{"formula": "a-SiO2 surface at a coverage of 4.1 OH/nm²", "case": "band of the Si-O stretch of OH bonded to Si (mixed with the motion of the slab's own bonds; the lower in wavenumber of 2 such; one mode per cell) at the reacting site before the step O-H* + Si(nPr)Cl3 → O-Si(nPr)Cl2* + HCl, 1.5 nm² cell", "xc": "r2SCAN+rVV10", "remark": "one small patch, and a learned potential made the glass; less sure, as it couples to atoms that were held", "contribution of the assigned motion to the band [%]": 76}
{"formula": "MoS2 (molybdenum disulfide)", "case": "Mo recoil, 2H polytype, bonded to 6 S, 150-atom cell at 0 K, at r2SCAN+rVV10's lattice, kicked about 3° off [-1010], 38° from pointing at a bonded neighbour, on a line that passes 1.5 Å from the S atom 1.9 Å ahead, one trajectory after a recoil of 42.8 eV", "xc": "r2SCAN molecular dynamics", "excess potential energy over the defect-free crystal at t = 69.65 fs [eV]": 33.71, "excess potential energy over the defect-free crystal at t = 102.13 fs [eV]": 29.59, "excess potential energy over the defect-free crystal at t = 153.04 fs [eV]": 27.22, "excess potential energy over the defect-free crystal at t = 228.46 fs [eV]": 26.37, "excess potential energy over the defect-free crystal at t = 340.56 fs [eV]": 27.43, "excess potential energy over the defect-free crystal at t = 512.82 fs [eV]": 24.41}
{"formula": "amorphous 10:1:1 indium-gallium-zinc oxide", "case": "O atom (bonded to 3 In and 1 Zn at 2.03 to 2.28 Å), defect-free, quenched sample 5", "xc": "LAK on r2SCAN geometries", "remark": "such values missed their lab check; a learned potential made the glass", "oxygen-17 quadrupolar coupling C_Q [MHz]": -2.89}
{"formula": "Si-N cleavage reaction in the SiN_x wet etch by aqueous HF (model cluster SiF3-NHSiH3)", "case": "4 further explicit waters, etchant at 1 mol/L, an alternative to the lowest path found, associative path", "xc": "ωB97M-V/SMD//B3LYP-D4", "remark": "this method missed its lab check; ωB97M-V's Si-N barriers are far below those from measured etch rates", "Gibbs free energy barrier at 25 °C (largest rise from the reactants or any preceding minimum) [kJ mol⁻¹]": 46.4}
{"formula": "the reaction CH3C(C)C(C)CH3* → CH3C(C)C(C)CH2* + H* on Al/Ru-terminated RuAl(110)", "xc": "rev-vdW-DF2", "C-H bond length in the transition state (breaking bond) [angstrom]": 1.41, "magnitude of the TS imaginary frequency with the slab atoms held fixed [cm-1]": 744, "net adsorbate charge at the transition state from Bader analysis [e]": -1.52, "ZPE correction to the forward barrier [eV]": -0.15}
{"formula": "amorphous In-Ga-Zn oxide (In:Ga:Zn = 4:1:1)", "case": "In atom (bonded to 5 O; 3.24 Å from the defect) at an O vacancy holding two H (charge 0; as two H on metals; the missing O was bonded to 3 In; nearest metals In at 2.1 Å, In at 2.2 Å, In at 2.2 Å, In at 3.0 Å and In at 3.4 Å)", "xc": "LAK on r2SCAN geometries", "remark": "such values missed their lab check, which had only other elements; a learned potential made the glass", "quadrupole coupling constant C_Q of ¹¹⁵In [MHz]": 235}
{"formula": "splitting of GeH(SiH3)(OH)-SiH3 (model cluster for SiGe) at its Ge–Si bond by the HF2⁻ anion together with the NH4⁺ cation in aqueous medium", "case": "3 further explicit waters, etchant at 1 mol/L, its parts already together, direct path with no adduct", "xc": "ωB97M-V/SMD//B3LYP-D4", "remark": "this method missed its lab check; the change with temperature is unreliable; ωB97M-V's barriers for Ge and SiGe are far above those from measured etch rates", "Gibbs free energy barrier at 80 °C (largest rise from the reactants or any preceding minimum) [kJ mol⁻¹]": 153.2, "lg(k/s⁻¹) per bond from Eyring theory at 80 °C and c(preassociated etchant) = 1 mol/L": -9.8}
{"formula": "Ge-centred dangling bond with Si₂Ge back-bonds near the SiO2/Si0.5Ge0.5(001) interface with Si0.5Ge0.5 at its own relaxed lattice constant", "case": "0.5 Å into the Si0.5Ge0.5 from interface 2, total charge 0, reaction: Ge-H + NH3 → Ge-NH2 + H2", "xc": "r2SCAN + transition-state theory with a kT/h prefactor", "remark": "one path at one site in one model; an end point may not be fully relaxed; not checked against measurements", "log10(k_rev/s⁻¹) with zero-point energy correction at 125 °C": 10.3, "log10(k_rev/s⁻¹) with zero-point energy correction at 400 °C": 11.6}
{"formula": "a-GaZnO (Ga:Zn = 5:1)", "case": "O atom (neighbours Ga at 1.85 Å (which has 4 O), Ga at 1.89 Å (5 O), Ga at 2.06 Å (6 O)), defect-free, quenched sample 6, 1 eV broadening, energy scale calibrated to ZnO's measured peak", "xc": "LAK with a full core hole on r2SCAN geometries", "remark": "such values missed their lab check; a learned potential made the glass", "O K-edge XANES onset energy at σ = 0.25 Mb [eV]": 532.41, "center of mass of the O K-edge XAS spectrum between 528 and 548 eV [eV]": 538.53, "O K-edge XAS peak position (1st of 4 peaks) [eV]": 534.2, "O K-edge absorption peak energy (2nd of 4 peaks) [eV]": 537.8, "energy of the 3rd of 4 peaks in the O K-edge XAS spectrum [eV]": 541.4, "O K-edge NEXAFS peak position (4th of 4) [eV]": 543.5}
{"formula": "hydroxyl-covered α-Al2O3(0001) surface bearing 15.3 bridging OH groups nm⁻²", "case": "reaction O-H* + Ga2Cl6 → O-Ga2Cl5* + HCl (first ligand exchange), 1.37 nm² cell", "xc": "rev-vdW-DF2//r2SCAN+rVV10", "remark": "not checked against measurements", "energy of the separated products relative to the separated reactants, at the best site found [eV]": -1.44}
{"formula": "wurtzite aluminum nitride", "sg": "P63mc", "case": "Ge–vacancy complex (Ge_Al–V_N), net spin 1 μB at charge +1 and 0 μB at charge 0", "xc": "r2SCAN + one-dimensional multiphonon theory with HSE06 coupling", "remark": "other routes probably dominate; such values missed their lab check badly, and real capture can be far faster", "electron-capture cross section of the +1 charge state at 300 K, direct multiphonon process [cm²]": 3.4e-18}
{"formula": "bare InP(110)", "case": "band of the Mo-P stretch of P bonded to three In and Mo (mixed with the motion of the slab's own bonds; one mode per cell) at the reacting site after the step MoO2Cl2 → MoO2Cl* + Cl*, 1.5 nm² cell", "xc": "DFT-PBEsol", "remark": "not checked against measurements; the product may have lower forms", "infrared intensity I⊥ (per cell, field perpendicular to the surface plane) [km/mol]": 4.4}